Computed values

- C2/m Al2O3(100) on Pca21 CoAsS(100), fit 2: r2SCAN+rVV10 work of separation per unit area 0.412 J/m², shortest interatomic distance across the interface 2.86 angstrom, interface dipole potential step ΔV 0.208 eV
- rhombohedral B$_{6}$P(0001) grown on hexagonal Sc$_{2}$O$_{2}$S(0001): r2SCAN+rVV10 work of separation per unit area 1.94 J/m², shortest interatomic distance across the interface 1.42 angstrom, interface dipole potential step ΔV 1.50 eV
- face-centered cubic Au(111) grown on orthorhombic Pd$_{7}$Se$_{4}$(100): r2SCAN+rVV10 work of separation per unit area 1.84 J/m², shortest interatomic distance across the interface 2.65 angstrom, work function of Au minus that of Pd$_{7}$Se$_{4}$ 0.331 eV
- C2/m Gd3BiO3(100) on I-42d CuInSe2(110): r2SCAN+rVV10 work of separation per unit area 1.10 J/m², shortest interatomic distance across the interface 2.65 angstrom, interface dipole potential step ΔV -1.55 eV
- tetragonal YSi$_{2}$(001) grown on tetragonal MoSi$_{2}$(001): r2SCAN+rVV10 work of separation per unit area 2.21 J/m², shortest interatomic distance across the interface 2.21 angstrom, work function of YSi$_{2}$ minus that of MoSi$_{2}$ -0.00537 eV
- Pm-3m NiAl(110) on I4/m Hf5Te4(110): r2SCAN+rVV10 work of separation per unit area 1.38 J/m², shortest interatomic distance across the interface 2.67 angstrom, work function of NiAl minus that of Hf$_{5}$Te$_{4}$ 1.39 eV
- F-43m ZrCoBi(110) on I-42d AgGaSe2(101): r2SCAN+rVV10 work of separation per unit area 1.38 J/m², shortest interatomic distance across the interface 2.29 angstrom, interface dipole potential step ΔV -1.06 eV
- orthorhombic Ca$_{3}$SiO(001) grown on cubic Ge(110), lattice match 2: r2SCAN+rVV10 work of separation per unit area 1.83 J/m², shortest interatomic distance across the interface 2.27 angstrom, interface dipole potential step ΔV -2.35 eV
- P6/mmm MgB2(10-11) on P-6m2 WN(10-10): r2SCAN+rVV10 work of separation per unit area 2.23 J/m², shortest interatomic distance across the interface 1.53 angstrom, work function of MgB$_{2}$ minus that of WN -1.48 eV
- Pb(001) on C-ended W2C(110) (ζ-Fe2N structure): r2SCAN+rVV10 interface separation energy 1.38 J/m², angle of contact 0 degrees, interface spacing 2.23 angstrom
- bct In(101) grown on orthorhombic HfSi(001), lattice match 2: r2SCAN+rVV10 work of separation per unit area 1.73 J/m², shortest interatomic distance across the interface 2.70 angstrom, work function of In minus that of HfSi 0.160 eV
- Immm Na2PtO2(001) on P42/mnm SnO2(100), fit 2: r2SCAN+rVV10 work of separation per unit area 1.76 J/m², shortest interatomic distance across the interface 2.22 angstrom, interface dipole potential step ΔV -4.45 eV
- B2 TbZn(110) grown on rutile-type RuO$_{2}$(100): r2SCAN+rVV10 work of separation per unit area 4.39 J/m², shortest interatomic distance across the interface 1.96 angstrom, work function of TbZn minus that of RuO$_{2}$ -2.19 eV
- Hf(0001)/YOF(0001) interface: r2SCAN+rVV10 (remark: this method failed a lab check: a work of adhesion's change between two substrates) interface separation energy 0.800 J/m², adhesion work (no more than twice the surface energy of the metal) 0.795 J/m², angle of contact 129 degrees
- tetragonal LaCuOS(102) grown on cubic SiGe(110): r2SCAN+rVV10 work of separation per unit area 1.51 J/m², shortest interatomic distance across the interface 1.68 angstrom, interface dipole potential step ΔV -1.29 eV
- trigonal BaMg$_{2}$As$_{2}$(0001) grown on cubic Si(100), lattice match 3: r2SCAN+rVV10 work of separation per unit area 1.25 J/m², shortest interatomic distance across the interface 2.43 angstrom, interface dipole potential step ΔV -1.52 eV
- Fm-3m KF(100) on P-31m CaSb2O6(10-12): r2SCAN+rVV10 work of separation per unit area 0.633 J/m², shortest interatomic distance across the interface 2.13 angstrom, interface dipole potential step ΔV -2.27 eV
- orthorhombic RuGa$_{2}$(001) grown on cubic GeTe(111): r2SCAN+rVV10 work of separation per unit area 1.40 J/m², shortest interatomic distance across the interface 2.33 angstrom, interface dipole potential step ΔV 0.114 eV
- Fd-3m HfW2(100) on Fm-3m Co(100): r2SCAN+rVV10 work of separation per unit area 4.54 J/m², shortest interatomic distance across the interface 2.40 angstrom, work function of HfW$_{2}$ minus that of Co -0.298 eV
- Fm-3m Ag(111) on P63/mmc AlTi4N3(0001): r2SCAN+rVV10 work of separation per unit area 3.65 J/m², shortest interatomic distance across the interface 2.87 angstrom, work function of Ag minus that of AlTi$_{4}$N$_{3}$ -0.498 eV
- bilayer Pb2As2Te5: r2SCAN+rVV10 (remark: this method failed a lab check: work of separation) separation energy per unit area 0.355 J/m²
- Fm-3m Ag(100) on Fm-3m SrF2(111), fit 2: r2SCAN+rVV10 (remark: this method failed a lab check: work of separation) work of separation per unit area 0.430 J/m²
- B1 HoS(100) grown on tetragonal InGaP$_{2}$(100) [zincblende (110)]: r2SCAN+rVV10 (remark: this method failed a lab check: work of separation) work of separation per unit area 1.34 J/m²
- orthorhombic AgCu$_{2}$PS$_{4}$(010) grown on monoclinic BiVO$_{4}$(110): r2SCAN+rVV10 work of separation per unit area 0.409 J/m², shortest interatomic distance across the interface 2.02 angstrom, interface dipole potential step ΔV 0.565 eV